Simulation summary

Cs2CuBiCl6 [I4/mmm, #139], in the Cs2CuAuCl6 lattice by PBEsol -> mean distance from the Bi site to its 4 nearest neighbours 2.671 Å